DFT results

| crystal | symmetry | system | functional | remark | result | measured |
|---|---|---|---|---|---|---|
| hexagonal MgScInC | P6̄m2, No. 187 | - | r²SCAN | - | density 4.320 g/cm³; average nearest-neighbor distance 2.504 angstrom; a 3.382 angstrom; lattice parameter c 15.22 angstrom; mean bond length between the Sc site and its 3 nearest neighbours 2.199 angstrom | - |
| SnNbS2Se2 | P3m1 | - | LDA (VWN) | - | average DOS within approximately ±0.2 eV of the Fermi level 0.522 states/eV per atom | - |
| InGaSe₂ | - | atomically thin sheet | HSE03 | - | calculated minimum direct band gap 2.120 eV | - |
| orthorhombic AgCuO₄ | Amm2, No. 38 | under 7.5 GPa | r²SCAN | - | average DOS within approximately ±0.2 eV of the Fermi level 0.673 states/eV per atom | - |
| hexagonal WCoGe | P6̄2m, No. 189 | - | PET-OMat-S (machine-learned potential) | without LO-TO splitting | highest Γ-point phonon frequency 309 cm-1 | - |
| tetragonal Fe₃PtCo | P4mm, No. 99 | - | GGA-PBE | - | volume 13 Å3/atom | - |
| wurtzite AlSb | P6₃mc, No. 186 | initial structure: wurtzite | SevenNet-0 (machine-learned potential) | - | heat of formation -0.2 eV per atom | AlSb (F-43m): formation enthalpy -50.2 kJ/mol |
| monoclinic W₃Mo₅N₈ | Cm, No. 8 | (001)-plane biaxial strain: -1% | GGA-PBEsol | - | a 9.751 angstrom; b 5.619 angstrom; lattice parameter c 5.704 angstrom; density 12.15 g/cm³; average nearest-neighbor distance 2.135 angstrom; smallest first-neighbour distance of tungsten 2.112 angstrom | - |
| hexagonal RhAl₃ | P6̄m2, No. 187 | - | LAK | - | average DOS within approximately ±0.2 eV of the Fermi level 0.455 states/eV per atom | - |
| tetragonal Sr₂GaSbO₆ | P4/mbm, No. 127 | - | GGA-PBEsol | - | heat of formation -2.3 eV per atom | - |
| orthorhombic NaNO₂ | Imm2, No. 44 | +1.5% shear deformation between [001] and [100] | GGA-PBEsol | - | average nearest-neighbor distance 1.566 angstrom; smallest first-neighbour distance of oxygen 1.267 angstrom; maximum first-shell bond length around oxygen 1.267 angstrom | - |
| tetragonal SnSi₉ | I4̄m2, No. 119 | under uniaxial strain of +1% in the [001] direction | GFN1-xTB (tight binding) | - | strain energy per atom 0.591 meV per atom; σ (uniaxial, tension positive) 0.836 GPa | - |